| Compound | System | Theory | Remark | Result |
|---|---|---|---|---|
| otherwise clean Ge(001)-2×1 under −1.5% in-plane strain | reaction SiH2Cl* → SiH2* + Cl* (decomposition of an adsorbed fragment; the group's Cl moves to a surface Ge atom that is three or more bonds from its site, and its Si atom bonds to a surface Ge atom that is two bonds from its site) at the two atoms of one dimer (Ge-SiH2Cl and Ge-Cl), surface supercell of 2.48 nm² | HSE06-D3(BJ)//r2SCAN+rVV10 | not checked against measurements; the reference surface relaxed to a lower form | ΔE_r (product at best site found) 0.03 eV |
| amorphous SnO2 | reaction Sn-O + HCl → Sn-Cl + H-O of one molecule with one Sn-O bond, at one 2.05 Å bond picked as typical, with the attacked Sn bonded to 6 O, and the leaving O to 3 Sn at angles of 102° and 130° to the bond | rev-vdW-DF2 on r2SCAN+rVV10 geometries | the same calculation in r2SCAN+rVV10 missed its lab check on reaction energies; a learned potential made the glass; other bonds change too; the search is unsure in glasses with a metal; the molecule falls apart with no barrier; includes a lasting rearrangement of the glass | reaction energy ΔE referenced to the isolated molecule and the bare glass, negative if favorable 2.51 eV |
| elementary step *PtF → *Pt + *F on Pt(111) | - | optB88-vdW//rev-vdW-DF2 | this method puts whole depositions too far uphill | ΔE_rxn (species adsorbed separately) 0.91 eV |
| elementary step Al(CH3)Cl* → AlCl* + CH3* over Al/Cu-terminated η2-CuAl(001) with lattice axes ordered b < c < a | - | r2SCAN+rVV10//rev-vdW-DF2 | this method puts whole depositions too far uphill | ΔE_rxn (species adsorbed separately) 0.19 eV |
| reaction Mo((CH3)3CN)2(N(CH3)2)2* + H* → Mo((CH3)3CN)2(N(CH3)2)* + HN(CH3)2* on Si-terminated hexagonal MoSi2(10-11) | - | rev-vdW-DF2 | this method puts whole depositions too far uphill | ΔE_rxn (species adsorbed separately) -1.45 eV |
| reaction Al(C2H5)(EtCp)* → Al(C2H5)* + (EtCp)* on Al-terminated Ni2Al3(10-11) | - | RPBE//rev-vdW-DF2 | this method puts whole depositions too far uphill; an adsorbate's ring lies on the surface, and has nearly left its metal | ΔE_rxn (species adsorbed separately) -0.73 eV |
| CH3CH2I* → CH2CH2I* + H* on Mo(110) precovered with 1.8 CH2CHCHCH2/nm² | A = 1.12 nm² | RPBE//rev-vdW-DF2 | not checked against measurements; an adsorbed state may be short-lived; the layer has a lower arrangement that the search missed | ΔE_rxn (species adsorbed separately) 0.08 eV |
| hydrogenated amorphous silicon carbide (SiC:H) with 42% H (modelled as Si40C44H60) | reaction Si-Si + HBr → Si-Br + H-Si of one molecule with one Si-Si bond, lowest found in a search over such bonds | rev-vdW-DF2 on r2SCAN+rVV10 geometries | the same calculation in r2SCAN+rVV10 missed its lab check on reaction energies; the glass is a bond-switching model | reaction energy ΔE referenced to the isolated molecule and the bare glass, negative if favorable -0.32 eV |
| reaction cyclo[CCHCHCHCHCH]* → CHCHCHCHCHC* on Al/Ru-terminated RuAl(110) | - | optB88-vdW//rev-vdW-DF2 | not checked against measurements | ΔE_rxn (species adsorbed separately) -0.02 eV |
| surface decomposition of SiBr2* to SiBr* + Br* on the Si termination of Mo5Si3(110) | - | rev-vdW-DF2 | not checked against measurements | ΔE_rxn (species adsorbed separately) -0.48 eV |
| hydroxylated hexagonal La2O3(0001), with 10.0 OH per nm² | reaction O-H* + O-AlMe2* → (O)2AlMe* + CH4 (later ligand exchange; following O-H* + AlMe3 → O-AlMe2* + CH4; the grafted Al is bonded to one O and one OH of the surface), 1.20 nm² cell | HSE06-D3(BJ)//r2SCAN+rVV10 | not checked against measurements | reaction energy to separated products at the most favourable site found -0.36 eV |
| (0001) surface of β-Si3N4 terminated by NH2 (6.0 nm⁻²) and NH (6.0 nm⁻²) | etch step (*N)2(*NH)TiF + HCl(g) → (*N)2TiClF···*NH2 (HCl adding across the Ti-N back bond (to *NH); Ti in place of the reacting Si atom), in-plane cell area of 1.50 nm² | RPBE//r2SCAN+rVV10 | not checked against measurements | E(product) − E(separated reactants) -0.15 eV |
| the reaction CH3N(CH3)CH2CH2NCH3* → CH3N(CH3)CH2CH2NCH2* + H* on Al-terminated NiAl(100) | - | RPBE//rev-vdW-DF2 | not checked against measurements | ΔE_rxn (species adsorbed separately) -0.33 eV |
| otherwise H-terminated 4H-SiC(0001) with bilayer steps | reaction CH3* + H* → CH4(g) (recombinative desorption) at an atom of a step's edge and a top atom bonded to it (C-CH3 and Si-H), surface supercell of 2.62 nm² | rev-vdW-DF2//r2SCAN+rVV10 | not checked against measurements | energy change of reaction, final state = separated products 1.74 eV |
| NH3* → NH2* + H* on Ru(10-15) at a DMBD precoverage of 1.2 nm⁻² | 1.69 nm² cell, dmbd: 2,3-dimethylbutadiene | r2SCAN+rVV10//rev-vdW-DF2 | not checked against measurements | ΔE_rxn (species adsorbed separately) -0.80 eV |
| the reaction Al(dmap)I* → AlI* + dmap* on Al/Cu-terminated θ-CuAl2(101) | dmap: 1-dimethylamino-2-propoxide | RPBE//rev-vdW-DF2 | this method puts whole depositions too far uphill | ΔE_rxn (species adsorbed separately) 0.52 eV |